DFT results

1. Cs2NaInBi2 (Ibam): r²SCAN+rVV10 formation energy from the elements -0.57 eV atom⁻¹
2. tantalum vanadium oxide (TaVO<sub>4</sub>) (P4<sub>2</sub>, no. 77), temperature: 300: Boltzmann equation in r²SCAN+U mode-averaged phonon linewidth normalized by frequency at room temperature in r2SCAN with a Hubbard U correction 1.7 %
3. molybdenum nitride (Mo<sub>4</sub>N<sub>3</sub>) (Imm2, no. 44): phonons alone in r²SCAN, at 300 K electron MFP at room temperature (r²SCAN, incl. SOC correction if any) 2.9 nm, phonon-limited electrical resistivity at room temperature (r2SCAN, including any spin-orbit correction) 50.14 μΩ·cm
4. copper tantalum niobium oxide (Cu<sub>2</sub>TaNbO<sub>6</sub>) (C2, no. 5): r²SCAN+U magnetic moment 0.00 μB/atom